Computed values

YPt2Al (P63/mmc), (10-10) surface, 3.7 Å film
functional: LDA
remark: doubtful: it includes the strain energy of another functional's geometry
surface energy γ: 2.3 J/m2